Calculated properties

Crystal, Case, Theory, Remark, Result
"hydroxylated monoclinic HfO2(-111), with 2.3 terminal OH and 2.3 bridging OH per nm²", "reaction O-H* + Ru(EtCp)2 → O-Ru(EtCp)* + EtCpH (Ru(EtCp)2 = bis(ethylcyclopentadienyl)ruthenium) at a full inhibitor layer of (dimethylamino)trimethylsilane (bound by SiMe3(NMe2) + H* → SiC3H9* + C2H7N; 3.1 per nm²), less one molecule per cell,, 1.31 nm² cell, gas at 10 Pa", transition-state theory on optB88-vdW//r2SCAN+rVV10, not checked against measurements; the reference layer relaxed to a lower form; with estimated vibrations, Arrhenius activation energy of the surface reaction starting from the adsorbed state at 250 °C 2.00 eV; log10 of the forward rate constant from the adsorbed state (s⁻¹) at 250 °C -6.1; log10 of the reactive uptake coefficient at 250 °C -19.5
a-SiO2 (4.1 OH/nm²), "reaction O-H* + Ru(EtCp)2 → O-Ru(EtCp)* + EtCpH (Ru(EtCp)2 = bis(ethylcyclopentadienyl)ruthenium) at a full inhibitor layer of (dimethylamino)dimethyl(octyl)silane (bound by SiMe2(nOct)(NMe2) + H* → SiC10H23* + C2H7N; 2.8 per nm²), less one molecule per cell,, 1.45 nm² supercell, gas pressure 10 Pa", transition-state theory on HSE06-D3(BJ)//r2SCAN+rVV10, not checked against measurements; an unconfirmed saddle; one patch of a glass that a learned potential made; the reference layer relaxed to a lower form; the slab has a lower form; with estimated vibrations, Arrhenius activation energy of the surface reaction starting from the adsorbed state at 250 °C 2.37 eV; log10 of the forward rate constant from the adsorbed state (s⁻¹) at 250 °C -11.8; base-10 logarithm of the reverse rate coefficient in s⁻¹ at 250 °C 10.3; log10 of the reactive uptake coefficient at 250 °C -22.5
clean TiN(100), "reaction Mo(CO)6 → Mo(CO)5* + CO* at a full inhibitor layer of acetylacetone (enol) (bound by Hacac → C5H7O2* + ½ H2; 3.4 per nm²), less one molecule per cell,, 1.78 nm² supercell, gas pressure 10 Pa", transition-state theory on rev-vdW-DF2//r2SCAN+rVV10, not checked against measurements; the top may be a constrained point on the way into the layer; with estimated vibrations, "Arrhenius activation energy of the surface reaction starting from the adsorbed state at 250 °C 0.62 eV; log10 of the forward rate constant from the adsorbed state (s⁻¹) at 250 °C 4.6; base-10 logarithm of the reverse rate coefficient in s⁻¹ at 250 °C 11.7; log10(forward TOF / s⁻¹) at 250 °C, without the back reaction -6.3"